Calculated properties

formula & space group & case & functional & result \\
\hline
AuSiAs & R3m, No. 160 & under uniaxial strain of -1.5% in the [11-20] direction & r2SCAN+SOC & energy relative to the unstrained cell 1.686 meV/atom; uniaxial stress, positive in tension -1.616 GPa \\
MgGa₂SnN₄ & I-42m, No. 121 & - & PBEsol & volume 12.6 Å³ per atom \\
LiTaO₂ & P6₃/mmc, No. 194 & - & PBEsol & static dielectric constant 13.9 \\
Ca2CdZnSe4 & Amm2 & - & r2SCAN+D4 & volume 29.9 Å³ per atom \\